DFT results

a-Al₂O₃ (7.2 OH/nm²), MoOF4 adsorbed on a full inhibitor layer of acetylacetone (enol) (bound by Hacac + OH* → C5H7O2* + H2O; 3.6 per nm²), less one molecule per cell,, 1.11 nm² supercell, gas pressure 10 Pa / transition-state theory on r2SCAN+rVV10 (remark: not checked against measurements; one patch of a glass that a learned potential made; the slab has a lower form; with estimated vibrations) / log10 of the equilibrium site occupancy (fraction of sites) by the intact molecule at 400 °C, neglecting reactions: -4.8
barium-doped Hf₀.₅Zr₀.₅O₂, monoclinic P21/c polymorph, 3.12% cation-site substitution, 1.56% of O sites vacant as compensation, Zr₁₆Hf₁₅BaO₆₃ SQS supercell, one configuration, matched to the polar phase's (001) plane at -3% biaxial strain, own lowest-energy orientation / r2SCAN+rVV10 / average dynamical charge of Ba, Born (transverse): 2.91 e / average dynamical charge of Hf, Born (transverse): 5.19 e / average dynamical charge of Zr, Born (transverse): 5.26 e / average dynamical charge of O, Born (transverse): -2.62 e
the reaction CH2CHCHO* → CH2CHCO* + H* on Ru(0001) / harmonic transition-state theory on optB88-vdW//rev-vdW-DF2 (remark: the same calculation in rev-vdW-DF2 missed its lab check on barriers) / log10 kf(200 °C) in s⁻¹: 10.7 / log10 kf(300 °C) in s⁻¹: 11.1 / log10 kf(400 °C) in s⁻¹: 11.3 / log10 kb (s⁻¹ per site, unit coverages) at 300 °C: 8.3 / log10 of the fraction of gas-phase collisions with the surface that lead to reaction at 300 °C: 0.0
P_S point defect in 1L Janus MoSSe (2H), free-standing / r2SCAN+rVV10 (remark: not checked against measurements) / formation energy when neutral (from black P and α-S): 1.93 eV
InGaZnO4 in P2/m, Li on Zn's site next to W on In's site, with its cations ordered, in its lowest form at each charge / HSE06 (remark: the supercell may bias an open shell's anisotropy; a charge isn't stable at this strain; not checked against measurements) / CTL (+1/0) referenced to the valence band edge, cell volume changed hydrostatically by +1.5%: 3.053 eV / Fermi level above EV at which the stable charge state changes between +1 and 0, with +2% biaxial strain in the (001) plane: 2.833 eV
a-In–Ga–Zn–O with cation ratio In:Ga:Zn = 2:1:2, O atom (bonded to 1 In and 3 Zn; 3.96 Å from the defect) at interstitial H (charge -1; as a hydroxyl; nearest metals Zn at 2.5 Å, In at 2.7 Å, Ga at 2.7 Å, Ga at 2.9 Å and Ga at 3.0 Å) / LAK on r2SCAN geometries (remark: such values missed their lab check; a learned potential made the glass; it may ionize in a larger cell; metals trap two of the electrons, and in HSE06 such forms are almost never as stable as charge +1; includes a lasting rearrangement of the glass) / electric quadrupole coupling constant C_Q of the O-17 nucleus: 2.16 MHz
amorphous In-Ga oxide (In:Ga = 1:2), Ga atom (bonded to 4 O; 3.57 Å from the defect) at an O vacancy holding one H (charge -1; as H on metal; the missing O was bonded to 1 In and 3 Ga; nearest metals In at 2.0 Å, Ga at 2.1 Å, Ga at 2.2 Å, Ga at 2.4 Å and Ga at 3.2 Å) / r2SCAN (remark: not checked against measurements; a learned potential made the glass; metals trap two of the electrons, and in HSE06 such forms are almost never as stable as charge +1; without the cell's charged background, about 0.2 eV higher per unit of positive charge; with the core hole its sign may differ) / initial-state contribution to the Ga 1s binding energy shift from the average over Ga atoms in the defect-free film: 0.32 eV / initial-state Ga 1s core-level binding energy shift relative to the same atom in the defect-free structure: 0.07 eV
the gas-phase dissociative electron attachment e⁻ + GeF(OH)2 → GeF(OH) + OH⁻ / PBE0-D3(BJ)//ωB97X-D3(BJ) (remark: not checked against measurements) / 0 K thermochemical limit for the reaction: 0.41 eV
the gas-phase oxidative addition Ir(acac) + CH3CH2I → Ir(C2H5)(acac)I, acac: acetylacetonate / PBE0-D3(BJ)//ωB97X-D3(BJ) (remark: the same calculation in ωB97M-V missed its lab check on transition metals' reaction enthalpies) / H(products) − H(reactants) at 298 K: -355.0 kJ/mol
dissociative ionization of gaseous CHF₂CF₂CH₂F into CHF₂CF₂CH₂ + F⁺ + 2 e⁻ by electron impact, parent molecule: 1,1,2,2,3-pentafluoropropane / PBE0-D3(BJ)//ωB97X-D3(BJ) / 0 K thermochemical limit for the reaction: 21.98 eV
gaseous AlF3(NHMe2), name: (dimethylamine)trifluoroaluminium / B2GP-PLYP-D3(BJ)//ωB97X-D3(BJ) (remark: not checked against measurements) / vertical ionization potential: 12.36 eV / adiabatic ionization energy (AIE) with the cation as a loose complex of fragments: 9.69 eV
otherwise H-covered Si0.5Ge0.5(001)-2×1, strained to the lattice of Si (−2.0%), reaction Si2H6(g) → SiH3* + SiH3* (dissociative adsorption) at the two atoms of one dimer (bare Si and bare Si), 2.36 nm² cell / ωB97M-V//r2SCAN+rVV10 (remark: r2SCAN+rVV10 missed its lab check on barriers; a lower path may exist; one random arrangement of the alloy) / energy barrier measured from the adsorbed state: 0.75 eV / transition state energy with respect to the isolated reactants: 0.18 eV / energy barrier of the reverse step: 2.95 eV / overall reaction barrier, maximum energy rise from any state to a subsequent state: 0.75 eV
gas-phase ion-pair formation e⁻ + Mo(OMe) → Mo⁺ + OCH3⁻ + e⁻ / B2GP-PLYP-D3(BJ)//ωB97X-D3(BJ) (remark: not checked against measurements) / 0 K thermochemical limit for the reaction: 8.61 eV
intermediate in the aqueous cleavage of the Si-O bond of SiF2-O in the ring SiF2O(SiH2O)2 (a cluster model of strained SiO2) by OH⁻, 3 further explicit waters, etchant at 1 mol/L, associative path; at this point: adduct / B3LYP-D4/C-PCM / length of the Si–O bond to the leaving group: 1.732 Å
N-decorated bcc Mo Σ11(113)[1-10] symmetric tilt GB, at interstitial sites, 3.04 atoms nm⁻² of solute / LAK + Landauer transport (remark: the same calculation in r2SCAN missed its lab check on pure metals' clean boundaries; may not be converged) / ΔRA relative to the clean boundary: 0.090 fΩ m² / RA product: 1.00 fΩ m² / electron reflection coefficient R (mean): 54.1 % / ballistic Landauer conductance per unit area: 0.5403 ×10¹⁵ S/m²
gas-phase dissociative ionization e⁻ + AlH(OSiMe3) → Al(OSiMe3)⁺ + H + 2 e⁻ / B2GP-PLYP-D3(BJ)//ωB97X-D3(BJ) (remark: not checked against measurements) / 0 K thermochemical limit for the reaction: 9.86 eV
ZrO₂, polar orthorhombic phase (Pca21), (001) film, equibiaxial strain -1% (tensile positive) / r2SCAN+rVV10 (remark: not checked against measurements) / average clamped static dielectric constant: 24.1 / out-of-plane static dielectric constant at fixed strain: 26.1 / average high-frequency dielectric constant ε∞: 5.07 / static dielectric constant along the long a axis at fixed strain: 20.7 / static relative permittivity εr along the b axis at constant strain: 25.5 / static dielectric constant along the polar c axis at fixed strain: 26.1
pre-reactive complex for gas-phase ligand exchange between Rh(CH₂CHCH₂)₃ and AlH₃ to form RhH(CH₂CHCH₂)₂ and AlH₂(CH₂CHCH₂), singlet state / ωB97M-V//ωB97X-D3(BJ) (remark: not checked against measurements) / enthalpy at 298 K with respect to the infinitely separated reactants: -66.5 kJ/mol
pristine Cu(111), ordered monolayer of the sulfonic acid C10H5F17O3S (R-SO3H → RSO3* + ½ H2, R = 1H,1H,2H,2H-perfluorodecyl), 2.6 molecules/nm², 1 per cell / BEEF-vdW on rev-vdW-DF2 geometries (remark: not checked against measurements) / energy change per molecule on reaction of the gas with the uncoated surface (negative if energy is released): -1.47 eV / φ (uncoated substrate): 4.99 eV
hexagonal titanium silicon carbide (Ti₃SiC₂) in #194, vacancy-assisted Al migration, on the Si sublattice, in a pair with one Si vacancy / optB86b-vdW on r2SCAN geometries (remark: not checked against measurements) / solute–vacancy binding enthalpy at 0 K (positive when the pair is bound): -0.03 eV
dried a-SiO₂ slab with a free OH coverage of 1.4 nm⁻² and strained Si exposed at the surface, surface O atom (bonded to 2 Si, and to Hf of the adsorbate; 2.4 Å below the adsorbate-free surface's top heavy atom) beside reacted Hf(OMe)4 (split into C3H9HfO3 (on O and Si) and CH3O (on Si)), surface coverage 0.69 nm⁻² / r2SCAN on r2SCAN+rVV10 geometries (remark: one small patch, and a learned potential made the glass; the surface is metastable, as it has a lower form; other products may be lower) / Bader charge on O in the ground state: -1.61 e / final-state partial charge on O from Bader analysis, including the charge of the core hole: -0.92 e
scandium-doped wurtzite AlN (27.1% of cation sites), -1% biaxially strained (0001) film, disorder represented by a single Al₃₅Sc₁₃N₄₈ SQS, concerted polarization flip through the flat-layered hexagonal structure / PBEsol (remark: the same calculation in r2SCAN+rVV10 missed its lab check; real films switch at far lower fields) / Ec (intrinsic, max. path slope, forward): 27.5 MV/cm / intrinsic Ec from the steepest slope of the path (backward): 27.3 MV/cm
amorphous TiO2 with 4.1 OH per nm², reaction Ru(chd)(CO)3 → Ru(chd)(CO)2* + CO (Ru(chd)(CO)3 = tricarbonyl(1,3-cyclohexadiene)ruthenium), 1.46 nm² cell, gas at 10 Pa / transition-state theory on optB88-vdW//r2SCAN+rVV10 (remark: not checked against measurements; one patch of a glass that a learned potential made) / log10 of the desorption rate constant of the gaseous product in s⁻¹ at 250 °C: 13.0
atomic C adsorbed on Ni-terminated δ-Ni2Si(100) (axes b < a < c) / optB88-vdW//rev-vdW-DF2 (remark: the same calculation in rev-vdW-DF2 missed its lab check) / E_f (vs. CH₄(g), H₂(g)): 2.58 eV
regular O site near the interface between amorphous In₃GaZn₂O₈ and amorphous HfO₂ on top of it, 0.5 Å into the amorphous In3GaZn2O8 from interface 1, total charge +1, reaction: O-H → H on another O, sought towards the channel's middle / HSE06 + transition-state theory with a kT/h prefactor (remark: one path at one site in one model; not checked against measurements) / log10(k_rev/s⁻¹) with zero-point energy correction at 125 °C: 6.2 / log10(k_rev/s⁻¹) with zero-point energy correction at 400 °C: 9.1
vacuum-separated HfO₂ (001) slab containing 6 cation planes and constructed from the non-centrosymmetric orthorhombic structure (space group Pca2_1), polar along c, unpassivated, lateral cell optimized, areas and face polarities as cut / LDA on r2SCAN+rVV10 geometries (remark: not checked against measurements; the film left that phase as it relaxed, and what it became depends on the search) / surface excess energy per unit area relative to the parent crystal, averaged over both sides: 1.590 J/m2 / relative energy ΔE referenced to monoclinic P21/c bulk: 482.0 meV per cation / vacuum level of the positively polarized surface relative to the negatively polarized surface: 0.00 eV
near-interface trivalent carbon defect (C in place of a top-layer Si, bound to three C) in model 4 of the polar-face SiO₂/4H-SiC stack, 0.9 Å into the 4H-SiC from interface 1, the Si face, (0001), of 4H-SiC against SiO2, total charge 0, reaction: among the atoms of C• + NH3, a step that breaks Si-N and forms C-N / HISS + transition-state theory with a kT/h prefactor (remark: one path at one site in one model; a more direct path may be much lower; not checked against measurements) / log10 of the forward rate per second (at 125 °C): -0.2 / log10 of the forward rate per second (at 400 °C): 5.4
p(2×2)-O/Ir(111) (0.25 ML, fcc hollow), Co atom (in C10H10Co2O4; bonded to 5 C and Co) of reacted dicobalt hexacarbonyl tert-butylacetylene (split into C10H10Co2O4 (on Ir), CO (on Ir and O) and CO2 (with O from the slab, with no bond to the surface)), surface coverage 0.98 nm⁻² / RPBE ΔSCF on r2SCAN+rVV10 geometries (remark: its lab check passed, but had no case like this; its calibration, in a metal, may not carry over; other products may be lower; less sure for a transition metal in a compound) / Fermi-referenced Co 2p3/2 XPS binding energy calibrated to a single measured peak: 779.02 eV
zinc-blende indium phosphide, W atom occupying an In lattice site / r2SCAN+rVV10 with HSE06 band edges / ZPL (h⁺ capture at q = 0): 1.15 eV / reorganisation energy λ for hole capture by a centre of charge 0: 0.10 eV / PL FWHM (300 K, hole capture, initial charge 0): 0.17 eV
the bcc Ta(110) / CsCl-type NiAl(110) junction, listed from the bottom up, matched at 6:4 surface cells, each crystal's close-packed rows turned from the last one's by 16° / PBEsol + SOC + Landauer transport (remark: the same calculation in r2SCAN missed its lab check on sharp joins of pure metals; an idealized interface) / RA product: 1.05 fΩ m² / mean electron reflectivity seen from the lower Ta: 68.4 % / averaged electron reflection probability from the overlying NiAl side: 46.8 % / ballistic Landauer conductance per unit area: 0.5477 ×10¹⁵ S/m²
B2 MgAg, r²SCAN geometry / PBEsol + Boltzmann transport with a constant mean free path (remark: not checked against measurements) / three-axis-averaged transverse orbital Δρ/ρ(0) at Bℓ = 100 T nm (ℓ the mean free path): 0.45 % / three-axis-averaged transverse orbital Δρ/ρ(0) at Bℓ = 1000 T nm (ℓ the mean free path): 17 % / three-axis-averaged longitudinal orbital magnetoresistance at Bλ = 100 T·nm: 0.18 % / three-axis-averaged longitudinal orbital magnetoresistance at Bλ = 1000 T·nm: 6.5 %
hafnon (hafnium silicate), La atom occupying a Hf lattice site, charge -1, atom: Si with 4 O at 1.61 to 1.63 Å, 3.1 Å from the defect / r2SCAN ΔSCF (remark: such values missed their lab check; the frozen core may make Si's shifts 10 to 20% too large) / binding-energy shift of the Si 2p photoemission peak from its position in the defect-free material: -0.49 eV / initial-state term of ΔEB(Si 2p) (defective minus perfect crystal): -0.49 eV / final-state relaxation contribution to the Si 2p BE shift from the perfect-lattice value: 0.00 eV